{"compound": "fcc iridium", "method": "PBE", "density ρ [g cm⁻³]": 22.02, "formation energy ΔEcp relative to the most competing phases [meV/atom]": 0, "cohesive energy [eV/atom]": 7.34, "density of states at the Fermi energy [per eV per atom]": 0.95, "experimental value": "density = 22420 kg/m³ (fcc, 290 K), cohesive energy = 6.93 eV per atom (sublimation energy)"}
{"compound": "hexagonal CrMnGeC", "space_group": "P63mc", "method": "PBE", "density ρ [g cm⁻³]": 7.14, "formation energy ΔEcp relative to the most competing phases [meV/atom]": 31, "cohesive energy [eV/atom]": 4.98, "density of states at the Fermi energy [per eV per atom]": 0.52}
{"compound": "LiLuTe2", "space_group": "P-3m1", "method": "r²SCAN+rVV10", "density ρ [g cm⁻³]": 6.62, "formation energy ΔEcp relative to the most competing phases [meV/atom]": -47}
{"compound": "tetragonal KPt4Ga8", "space_group": "I4/m", "method": "PBE", "density ρ [g cm⁻³]": 8.32, "cohesive energy [eV/atom]": 3.82, "density of states at the Fermi energy [per eV per atom]": 0.34}
{"compound": "tetragonal Ta2Ni", "space_group": "I4/mmm", "method": "PBE", "density ρ [g cm⁻³]": 14.58, "cohesive energy [eV/atom]": 7.03, "density of states at the Fermi energy [per eV per atom]": 1.50}
{"compound": "Ni3In", "space_group": "P63/mmc", "method": "r²SCAN", "density ρ [g cm⁻³]": 9.54}
{"compound": "orthorhombic MgZn3Se4", "space_group": "Pmn21", "method": "r²SCAN", "density ρ [g cm⁻³]": 4.71, "formation energy ΔEcp relative to the most competing phases [meV/atom]": 12, "cohesive energy [eV/atom]": 3.02}
{"compound": "cubic Li2MgSi", "space_group": "F-43m", "method": "r²SCAN", "density ρ [g cm⁻³]": 1.71, "cohesive energy [eV/atom]": 2.65}
{"compound": "hexagonal ScMgAl", "space_group": "P-62m", "method": "PBE", "density ρ [g cm⁻³]": 2.51, "formation energy ΔEcp relative to the most competing phases [meV/atom]": 75, "cohesive energy [eV/atom]": 3.24, "density of states at the Fermi energy [per eV per atom]": 0.25}
{"compound": "trigonal TlPt2S3", "space_group": "P-3m1", "method": "r²SCAN+rVV10", "density ρ [g cm⁻³]": 8.98, "formation energy ΔEcp relative to the most competing phases [meV/atom]": -34, "cohesive energy [eV/atom]": 4.50}
{"compound": "triclinic Rb4Cu2Fe4O9", "space_group": "P-1", "method": "r²SCAN+rVV10", "density ρ [g cm⁻³]": 4.21, "cohesive energy [eV/atom]": 4.55}
{"compound": "Ga2AlS3Cl3", "space_group": "Pc", "method": "PBE", "density ρ [g cm⁻³]": 2.36, "cohesive energy [eV/atom]": 3.50}
{"compound": "Cu2Zn2Al4Te9", "space_group": "C2", "method": "r²SCAN+rVV10", "density ρ [g cm⁻³]": 5.17, "formation energy ΔEcp relative to the most competing phases [meV/atom]": 8}
{"compound": "monoclinic Li8SnSi", "space_group": "C2/m", "method": "r²SCAN", "density ρ [g cm⁻³]": 2.01, "formation energy ΔEcp relative to the most competing phases [meV/atom]": 19, "cohesive energy [eV/atom]": 2.36, "density of states at the Fermi energy [per eV per atom]": 0.13}
{"compound": "monoclinic LiCrMoCl7", "space_group": "Pc", "method": "r²SCAN", "density ρ [g cm⁻³]": 2.45, "formation energy ΔEcp relative to the most competing phases [meV/atom]": 12, "cohesive energy [eV/atom]": 3.48}
{"compound": "tetragonal BaRhPt", "space_group": "P4122", "method": "PBE", "density ρ [g cm⁻³]": 11.46, "formation energy ΔEcp relative to the most competing phases [meV/atom]": 38, "cohesive energy [eV/atom]": 4.88, "density of states at the Fermi energy [per eV per atom]": 0.48}